Computed values

HSE06 hybrid DFT gives Cl₆Fr₂InTl (space group Fm3̄m) (remark: without LO-TO splitting) a maximum zone-center phonon frequency (no LO-TO splitting) of 277 1/cm.

r2SCAN meta-GGA predicts that CaCu₂Se₂ (space group C2/m) has a computed VBM–CBM gap of 1.17 eV.

PET-OMAD-S (machine-learned potential) gives CaMgScIn (space group F-43m) a formation energy from the elements of -0.28 eV per atom.

HSE06 hybrid DFT predicts that AlGaSc₆Si₄ (space group C2/m) (+1.6% biaxial strain in the (001) plane, other dimensions held) has a computed VBM–CBM gap of 0.00 eV.